First-principles data

We ran HSE06 hybrid DFT on In-site Sn paired with a vacant Ga site in CuAu-type In0.5Ga0.5As (alloy with ordered site occupancies, energetically preferred defect structure taken separately for each charge) (remark: not checked against measurements) and found that its lowest eigenvalue of the elastic dipole tensor in charge state -1, with the Fermi level at the VBM (positive for lattice expansion) is -8.2 eV, its intermediate principal value of the elastic dipole tensor (positive = expansive) for charge state -1, Fermi level at the VBM is -4.1 eV and its most positive principal value of the elastic dipole tensor for charge state -1, Fermi level pinned at the VBM (positive for an expansive defect) is -2.6 eV. When Al-site Re in α-Al2O3 in R-3c (ground-state configuration in each charge state) is calculated with r2SCAN meta-GGA (remark: the supercell may bias an open shell's anisotropy; not checked against measurements), the lowest eigenvalue of the elastic dipole tensor in charge state -1, with the Fermi level at the VBM (positive for lattice expansion) is 9.1 eV, the intermediate principal value of the elastic dipole tensor (positive = expansive) for charge state -1, Fermi level at the VBM is 19.8 eV and the most positive principal value of the elastic dipole tensor for charge state -1, Fermi level pinned at the VBM (positive for an expansive defect) is 20.7 eV.